Simulation summary

vdW-DF3-opt2 predicts that alpha-PbO2 (space group Pbcn, No. 60) (under uniaxial strain of +0.5% in the [100] direction) has an energy relative to the unstrained cell of 0.086 meV/atom and a uniaxial stress, positive in tension of 0.419 GPa. HSE06 gives orthorhombic barium palladium oxide (Ba2PdO4) (space group Cmmm, No. 65) a calculated band gap of 1.7 eV. LDA predicts that monoclinic yttrium niobium sulfide (YNbS4) (space group C2/c, No. 15) (remark: doubtful: it includes the strain energy of another functional's geometry) has a formation energy of -1.4 eV per atom. PBEsol+DMFT gives La2Ir2Ni (space group C2/m) a largest lasting moment of a d shell in the paramagnet of 0.105 μB, a largest instantaneous moment of a d shell of 1.046 μB and a mass enhancement of the quasiparticles of 1.190. PBEsol predicts that triclinic In2P2S2Te5Se (space group P1, No. 1) has a hole mass (harmonic mean over directions) of 0.282 m_e, a shear modulus (Hill average) of 9.51 GPa, a Young's modulus (Hill average) of 24.69 GPa, a highest zone-centre vibration of the computed cell of 504.8 cm⁻¹, an energy of mixing from InPSSe3 and InPSTe3 in the P1 structure of 5.898 meV/atom and a Poisson's ratio (Hill average) of 0.298. LAK gives tetragonal Hf-Pt-Pd compound Hf4PtPd (space group P4/mmm, No. 123) a volume of 20 Å³ per atom. SevenNet-l3i5 (machine-learned potential) gives tetragonal Ga2SiSe (space group I-42d, No. 122) (remark: without LO-TO splitting) a highest zone-center phonon frequency of 367 cm⁻¹. vdW-DF-cx gives trigonal strontium zinc oxide (SrZnO2) (space group P3121, No. 152) a mean electron effective mass of 0.35 electron masses. r²SCAN gives rhombohedral SnB2TiO6 (space group R-3, No. 148) (biaxially strained by +1.6% in the (11-20) plane) a volume of 11 Å³ per atom. HSE06 gives trigonal GeSi2 (space group P3m1, No. 156) a calculated band gap of 1.1 eV. r²SCAN gives wurtzite MgTe a calculated smallest direct gap of 3.158 eV. As measured, MgTe (P63mc) has a band gap of 3.49 eV (β, wurtzite, direct). HSE06 predicts that tetragonal Hg5S2Te3 (space group I-4m2, No. 119) has a calculated band gap of 0.0 eV. HSE06 predicts that monoclinic Zn3PCl3 (space group Pm, No. 6) has a formation energy of -1.0 eV per atom. PBEsol+D3 predicts that cubic rubidium mercury zinc fluoride (Rb2HgZnF6) (space group Fm-3m, No. 225) has a volume of 16 Å³ per atom. Stillinger-Weber (force field) gives 8H-ZnS (space group P63mc) (-0.8% biaxial strain in the (11-20) plane) an energy relative to the unstrained cell of 0.776 meV/atom and a mean in-plane stress, positive in tension of -0.818 GPa. PBEsol gives monoclinic calcium lead oxide (CaPbO3) (space group C2/m, No. 12) (remark: doubtful) a mean electronic relative permittivity of 5.218 and a long-wavelength refractive index (mean over directions) of 2.284. r²SCAN predicts that tetragonal cesium potassium sulfide (CsK3S2) (space group P-4m2, No. 115) has a calculated smallest direct gap of 2.545 eV. r²SCAN predicts that rhombohedral CrGeF6 (space group R-3, No. 148) (remark: doubtful: this method may have relaxed the cell to another structure than the given one; without LO-TO splitting) has a highest zone-center phonon frequency of 643 cm⁻¹. PBEsol gives hexagonal Sc2SeTe (space group P63/mmc, No. 194) a bulk modulus of 79 GPa. PET-OMAD-S (machine-learned potential) predicts that tetragonal cesium sodium cadmium sulfide (CsNaCdS2) (space group I-4m2, No. 119) has an elastic constant C44 of 7.65 GPa, a Poisson's ratio (Hill average) of 0.258, a longitudinal speed of sound in a polycrystal of 3.127 km/s, a transverse speed of sound in a polycrystal of 1.786 km/s and an elastic Debye temperature of 197.0 K. HSE06 gives ZrWN (space group P31m) (on the lattice of TiWN) a calculated band gap of 0.0 eV. optPBE-vdW gives Ti6Si2C (space group P4/mmm) a calculated band gap of 0.0 eV. TPSS gives monoclinic PbCd2SeS2 (space group Cm, No. 8) (remark: doubtful: it includes the strain energy of another functional's geometry) a formation energy of -0.5 eV per atom. HSE06 gives Ir2Pt (space group I4/mmm) a volume of 14 Å³ per atom.